Simulation summary

SrYAuS3 [Cmcm] by r²SCAN → a-axis hole mass mh,a 0.57 m_0, c-axis hole effective mass 1.1 m_0, hole effective mass along the b axis 2.9 m_0
Y2ScCrS6 [P21/c] by r²SCAN → hole effective mass at 4 degrees from the direction perpendicular to the ab plane 0.32 m_0, hole mass 4° off the a-axis 2.0 m_0, hole effective mass along the b axis 3.2 m_0
HfGeMoO6 [P42nm] by r²SCAN+U → hole effective mass mh* in the (001) plane 7.6 m_0, c-axis hole effective mass 21 m_0
C8H14N2O7 [P-1] by r²SCAN+rVV10 → hole mass 5° off the a-axis 2.0 m_0, hole effective mass at 5° from the normal to the ac plane 8.4 m_0
Cs2Na3H5 [C2/m] by r²SCAN → hole effective mass along the b axis 3.1 m_0, effective hole mass along a direction tilted 4° from the c axis 3.3 m_0, m* of holes at 4° from the normal to (100) 9.2 m_0
Au4I3Cl [Cmm2] by r²SCAN+rVV10 → a-axis hole mass mh,a 0.34 m_0, hole effective mass along the b axis 0.54 m_0, c-axis hole effective mass 8.7 m_0
CaFeGe2O6 [P21/c] by r²SCAN+U → c-axis hole effective mass 15 m_0
Tl2Ge3Br8 [C2/m] by r²SCAN+rVV10 → hole effective mass at 25 degrees from the direction perpendicular to the ab plane 0.30 m_0, hole effective mass at 4° from [10−1] 2.0 m_0, hole effective mass along the b axis 2.1 m_0
Li3Dy2ErSe6 [C2/m] by r²SCAN → mh* (⊥ ab plane) 0.36 m_0, a-axis hole mass mh,a 1.8 m_0, hole effective mass along the b axis 1.8 m_0
KCu3Se2 [C2/m] by r²SCAN → hole effective mass along the b axis 0.26 m_0, hole mass 2° off the a-axis 3.3 m_0, hole effective mass at 2 degrees from the direction perpendicular to the ab plane 8.0 m_0
Na2IrH2F8 [C2/m] by r²SCAN → effective hole mass along a direction tilted 3° from the c axis 8.8 m_0, hole effective mass along the b axis 34 m_0
La2NiO3F2 [Cccm] by r²SCAN+U → c-axis hole effective mass 0.70 m_0, a-axis hole mass mh,a 1.3 m_0
Ba3As2P4O16 [C2/c] by r²SCAN → hole mass 16° off the a-axis 7.3 m_0, hole effective mass along the b axis 28 m_0, hole effective mass at 16 degrees from the direction perpendicular to the ab plane 32 m_0
Na10O3Cl4 [I4/mmm] by r²SCAN → hole effective mass mh* in the (001) plane 4.5 m_0
Ba2LaInSe5 [Cmc21] by r²SCAN+rVV10 → hole effective mass along the b axis 0.46 m_0, a-axis hole mass mh,a 3.0 m_0, c-axis hole effective mass 4.3 m_0
C40H26Br2 [C2] by r²SCAN+rVV10 → hole mass 7° off the a-axis 1.3 m_0, hole effective mass along the b axis 10 m_0, hole effective mass at 7 degrees from the direction perpendicular to the ab plane 16 m_0
Li5Ni3Co2O10 [P-1] by r²SCAN+U → hole effective mass at 14° from [01−1] 4.0 m_0, hole effective mass at 23° from [111] 7.6 m_0, hole effective mass at 18° from [1−1−1] 12 m_0
CsDy2CuS4 [Cmcm] by r²SCAN → a-axis hole mass mh,a 1.1 m_0, c-axis hole effective mass 3.0 m_0, hole effective mass along the b axis 6.2 m_0
GdScH2Cl4 [P-6m2] by r²SCAN+rVV10 → hole effective mass mh* in the (001) plane 2.9 m_0, c-axis hole effective mass 10 m_0
CaCuPdF6 [P42nm] by r²SCAN → hole effective mass mh* in the (001) plane 3.9 m_0
melilite-type Na2LiBe2F7 by r²SCAN → hole effective mass mh* in the (001) plane 17 m_0, c-axis hole effective mass 3.6 m_0
Ba3Se4I2 [C2/c] by r²SCAN+rVV10 → hole effective mass at 15 degrees from the direction perpendicular to the ab plane 0.56 m_0, hole mass 15° off the a-axis 2.3 m_0, hole effective mass along the b axis 3.6 m_0
Rb2OsBr6 [I4/mmm] by r²SCAN+rVV10 → hole effective mass mh* in the (001) plane 1.4 m_0
Ba3LaInO6 [R-3c] by r²SCAN → hole effective mass mh* in the (001) plane 9.0 m_0, c-axis hole effective mass 1.4 m_0